## monoclinic hafnium oxide (P2₁/c, monoclinic), fluorine-silicon pair (FO–SiHf), charge 0, spin 1/2, on the O site with 3 Hf at a mean 2.08 Å, about C1 symmetry, nucleus: O with 1 Si at 1.72 Å and 2 Hf at 2.12 to 2.13 Å, 1.72 Å from the atom with the most spin
r2SCAN on HSE06 geometries results
remark: the sign means little, as η is near 1
¹⁷O quadrupolar coupling constant CQ: -2.39 MHz

## AlAs₈Ga₇ (F4̄3m, cubic), germanium-for-gallium substitution (GeGa), an ordered alloy, on the 4a site with 4 As neighbours at a mean 2.46 Å
r2SCAN with HSE06 band edges + a hydrogenic model with r2SCAN's band mass results
remark: spin-orbit coupling matters here, and is left out; this method missed its lab check
(0/+1) donor level above the valence band: 1.48 eV
(0/+1) donor level below the conduction band: 0.01 eV

## clean (100) surface of TiN, surface Ti atom (bonded to 5 N, and to Si of the adsorbate; level with the adsorbate-free surface's top heavy atom) beside the adsorbed product of the step SiH3(NiPr2) → SiH3* + NiPr2*, coverage 0.86 per nm²
RPBE ΔSCF on r2SCAN+rVV10 geometries results
remark: its lab check passed, but had no case like this; the product may have lower forms
Ti 2p3/2 relative binding energy (substrate line set to zero): 0.10 eV

## reaction Ru(CH3)Cp(CO)2* + O* → Ru(CH3)(CO)2* + cyclo[CH(O)CHCHCHCH]* on Ru(0001)
harmonic transition-state theory on r2SCAN+rVV10//rev-vdW-DF2 results
remark: the same calculation in rev-vdW-DF2 missed its lab check on barriers; a ligand is bound by another atom than usual; only an estimate, as no saddle converged
log10 of the reverse rate constant in s⁻¹ at 300 °C, per site at unit coverages: 0.6

## SiO₂/4H-SiC(112̄0) stack, C atom (bonded to 1 H at 1.09 Å and 3 Si at 1.86 Å; bonded to the added H; 2.2 Å into the 4H-SiC from the interface) at a Si vacancy with added 2 H (charge -2; 2.2 Å into the 4H-SiC from the interface) in a stack
PBEsol ΔSCF on HSE06 geometries results
remark: atoms' shifts narrowly missed their lab check; one small model of the interface
EB(C 1s, with defect) − EB(C 1s, same atom without defect): -1.11 eV
ΔEB^initial(C 1s) vs. the same atom without the defect: -1.34 eV
final-state contribution to the C 1s core-level shift relative to the same atom without the defect: 0.23 eV

## the reaction Al(iPr-amd)(C2H5)2* → Al(iPr-amd)(C2H5)* + C2H5* on Al/Cu-terminated θ-CuAl2(101), iPr-amd: N,N'-diisopropylacetamidinate
harmonic transition-state theory on RPBE//rev-vdW-DF2 results
log10 of the reverse rate constant in s⁻¹ at 300 °C, per site at unit coverages: 0.7
common logarithm of the reaction probability per molecule striking the surface from the gas at 300 °C: -21.5

## surface reaction (CH₃)₂NNH₂(ad) → CH₃N(CH₂)NH₂(ad) + H(ad) on ethylbenzene-modified Mo(110) (1.7 molecules nm⁻²), 1.75 nm² cell, PhEt: ethylbenzene
harmonic transition-state theory on RPBE//rev-vdW-DF2 results
remark: the search may have missed a lower arrangement of the layer; may be too fast, as any rise to the separated fragments isn't counted; the reactant is unbound in this method, so this means little
log10(kf/s⁻¹) at 200 °C: 9.3
log10(kf/s⁻¹) at 300 °C: 9.9
log10(kf/s⁻¹) at 400 °C: 10.3

## MgO (Fm-3m), Sc on Mg's site, charge +1
r²SCAN results
O Bader charge averaged over 6 atoms located 2.1 Å from the center of the defect: -1.60 e
Mg Bader charge averaged over 10 atoms located 3.0 Å from the center of the defect: 1.67 e